Computed values

Formula  Symmetry  Case  Theory  Remark  Result  experimental value
Na₆OTe₂  Fm-3m, #225  -  r2SCAN meta-GGA  -  magnetic moment per atom 0.00 Bohr magnetons per atom  -
Tl₆WO₁₂  R-3, #148  -  r2SCAN meta-GGA  -  D_calc 10.27 g cm⁻³; decomposition energy ΔE_d (compound minus competing phases) -3 meV per atom; cohesive energy per atom 3.98 eV atom⁻¹  -
BaAg2O2  I41/amd  -  a thermal average over PBEsol's bands (fitted to HSE06's, with spin-orbit coupling)  -  HSE06 hole conductivity mass m*_cond 1.802 m0  -
Zn₄TeS₃  R3m, #160  temperature: 300, mass of: S, mass: 79.0  Boltzmann equation in r2SCAN+rVV10, with S's mass set to 79  -  κ_l,avg (300 K, BTE, r2SCAN, mass of one element modified) 11.79 W/mK; lattice thermal conductivity along the most conductive direction at 300 K (BTE, r2SCAN, atomic mass of one element changed) 13.00 W/mK; smallest principal component of the lattice thermal conductivity tensor at 300 K from the Boltzmann transport equation with r²SCAN and a modified mass for one element 9.36 W/mK; r2SCAN-BTE phonon thermal conductivity anisotropy factor (highest/lowest direction) at 300 K after changing the atomic mass of one element 1.39; orientationally averaged lattice thermal conductivity κ_l at 300 K with monoisotopic elements and mass substitution on one species (Peierls–Boltzmann equation, r2SCAN) 12.30 W/mK; mean phonon Γ/ω at 300 K (r2SCAN BTE, atomic mass of one species altered) 0.90 %  -
Ag₂CdSiSeS₃  Pmn2₁, #31  -  HSE06+D3  -  E_form -0.52 eV atom⁻¹  -
Nb₉O₂₁(AsO₄)  I-4, #82  -  DD-r2SCANH with spin-orbit coupling  -  bandgap difference (lowest direct − fundamental, DD-r2SCANH) 0.11 eV  -
DyHCl₂  P2₁/m, #11  -  r2SCAN+rVV10  -  D_calc 4.82 g cm⁻³; decomposition energy ΔE_d (compound minus competing phases) 111 meV per atom  -
CaZrN₂  R-3m, #166  -  HSE06 hybrid DFT  -  calculated smallest direct band-gap energy E_g,dir 2.13 eV; calculated E_g (with SOC) 1.38 eV; D_calc 5.02 g cm⁻³; decomposition energy ΔE_d (compound minus competing phases) -152 meV per atom  -
K2NaAs  P63/mmc  -  full matrix elements in PBEsol, on HSE06's bands  -  μ_n computed using full matrix elements 560 cm²/(V s)  -
MgNi₄O₅(O₂)₂  P2/c, #13  -  r2SCAN+U  -  E_form -0.93 eV atom⁻¹  -
CoCuAl₃  P3m1, #156  -  r2SCAN meta-GGA  -  G-modulus 94 GPa; Young's modulus (Y) 230 GPa  -
RbNbCl₆  C2/c, #15  -  r2SCAN meta-GGA  -  r2SCAN electronic dielectric constant 3.65  -
La₂N₂S  C2/c, #15  -  strained cells' stresses (r2SCAN+rVV10)  -  AMSET input longitudinal modulus 171 GPa  -
CaPtIn2  Cmcm  (010) surface  r2SCAN+rVV10  -  E_surf 0.99 J/m²  -
TlCu₄S₃  P4/mmm, #123  -  r2SCAN meta-GGA  -  E_form -0.31 eV atom⁻¹  -
La2Be2O5  C2/c  -  r2SCANh  -  calculated smallest direct band-gap energy E_g,dir 5.51 eV; calculated E_g (with SOC) 5.42 eV; D_calc 6.10 g cm⁻³; decomposition energy ΔE_d (compound minus competing phases) 8 meV per atom  density 6.061 g/cm³ (monoclinic, single crystal)
Mg₄TeSe₂S  P-4m2, #115  -  r2SCANh  -  magnetic moment per atom 0.00 Bohr magnetons per atom  -
AgCuHgSiS₄  I-4, #82  -  r2SCAN meta-GGA  -  mean atomic volume 20.7 Å³/atom  -
CuInGeSe₄  I-4, #82  -  r2SCAN+rVV10  -  bulk elastic modulus 40 GPa  -
BaCaSn  Pnma, #62  temperature: 600, carriers: holes, doping: 19  r2SCAN meta-GGA  -  AMSET p-type PF_best/PF_worst at 600 K and the optimal doping for the best axis 9.2; figure of merit zT at 600 K and optimal hole doping, using an assumed value of κ_l 0.31; deformation potential constant for holes 2.6 eV; ε_∞ (AMSET input) 14.2; static dielectric constant ε_s (AMSET input) 26.0; effective polar optical phonon energy 15 meV  -
Pb9(ClO4)2F16  R-3  -  r2SCAN+rVV10  -  G-modulus 16 GPa; Young's modulus (Y) 43 GPa  -
In₂SbSe  P4/mmm, #123  -  phonons alone in PBEsol, at 300 K  -  electron λ_mfp(300 K) 8.0 nm  -
SnGeSe₂  Pmc2₁, #26  -  phonons at Γ and the response to a field (r2SCAN+rVV10)  -  static dielectric constant ε_s (AMSET input) 27.3; effective polar optical phonon energy 20 meV  -
SrIn₁₂O₁₉  P6₃/mmc, #194  -  r2SCAN+rVV10  -  D_calc 6.80 g cm⁻³; decomposition energy ΔE_d (compound minus competing phases) 81 meV per atom; cohesive energy per atom 4.66 eV atom⁻¹  -
CuHg₂AlTe₄  Pmn2₁, #31  -  r2SCAN meta-GGA  -  maximum directional lattice thermal conductivity at 300 K from the Boltzmann transport equation with r2SCAN 1.40 W/mK  -
AgCuSe2  P21/c  -  r2SCAN+rVV10  -  G-modulus 17 GPa; Young's modulus (Y) 47 GPa  -
BaSn₃S₄  P2₁/c, #14  temperature: 900, bands: hse06, carriers: holes, doping: 19  AMSET without the carriers' screening of phonons (r2SCAN's bands fitted to HSE06's, with spin-orbit coupling)  -  p-type carrier mobility at 900 K computed with AMSET 3 cm²/(V s); hole mobility μ_h at 900 K along the second-highest-mobility axis (AMSET) 2 cm²/(V s); relative contribution of polar optical phonons to hole scattering in the pure crystal at 900 K 98 %; Fröhlich scattering rate for holes in the pristine material at 900 K 519.7 per ps; μ_p from AMSET at 900 K and 10¹⁹ holes/cm³ 3 cm²/(V s); AMSET electrical conductivity at 900 K for a hole concentration of 10¹⁹ cm⁻³ 5 S/cm  -
jeppeite (potassium hexatitanate)  C2/m, #12  -  HSE06 hybrid DFT  -  lattice thermal conductivity along the most conductive direction at 300 K from the Boltzmann transport equation with HSE06 5.36 W/mK  -
W6Ni7  R-3m  -  r2SCAN meta-GGA  -  D_calc 15.24 g cm⁻³; decomposition energy ΔE_d (compound minus competing phases) 59 meV per atom; cohesive energy per atom 6.17 eV atom⁻¹; electronic DOS g(E_F) 0.93 per eV per atom  -
MgMnTe₂  I-42d, #122  -  r2SCAN meta-GGA  -  bulk elastic modulus 39 GPa  -
InTaSe₂  P-6m2, #187  -  r2SCAN+rVV10  -  mean atomic volume 23.4 Å³/atom  -
CaGaP  Cmcm  temperature: 300, grain: 20  Boltzmann equation in the hybrid HSE06  without scattering by electrons; metallic, and in good metals electrons carry most of the heat; the lattice part leaves out scattering by electrons, so may be too high  HSE06-BTE ⟨κ_l⟩ at 300 K 7.39 W/mK; phonon thermal conductivity κ_ph in the direction where it is lowest, from the Boltzmann equation with HSE06 at 300 K 5.17 W/mK; ratio of κ_L along the most conductive direction to that along the least conductive at 300 K (Boltzmann transport, HSE06) 1.68; HSE06 mean lattice thermal conductivity κ_lat at 300 K including boundary scattering in 20 nm grains 3.1 W/mK  -